Simulation summary

Crystal	Space group	Case	Functional	Result
SrRuNi3O8	R-3m	-	r²SCAN	magnetization M 0.45 μB per atom
ordered Sc2SiTe0.25Se0.75	R-3m	-	GGA-PBEsol	bulk modulus B 80 GPa
ordered GeS1.5Se0.5	Pm	-	HSE06+D3(BJ)	calculated bandgap 0.89 eV
C8H18As2O4	C2/m	-	rVV10	electron effective mass m* 4.22 m_e
Al2SSe2	Immm	-	TASK	electron effective mass m* 0.92 m_e
HfCrRuAl	F-43m	(111) plane strained biaxially by +0.8%	GGA-PBEsol	largest local spin magnetic moment μ_spin 2.769 μB; strain energy per atom 2.116 meV/atom; mean in-plane normal stress in the tension-positive convention 2.889 GPa
Fe2Co	P-3m1	(0001) plane strained biaxially by -1.2%	PBEsol+SOC	magnetization M 2.25 μB per atom
RhAg2Cu3	P3m1	-	r²SCAN	ρ_calc 10.09 g/cm3; mean nearest-neighbor separation 2.607 Å; a-axis length 2.710 Å; lattice constant c 13.18 Å; mean bond length between the Rh site and its 12 nearest neighbours 2.721 Å